DFT results

r2SCAN meta-GGA gives Al on Ga's site in zinc-blende GaP (F-43m) (neutral) an Al off-centering distance d_off of 0.00 Å.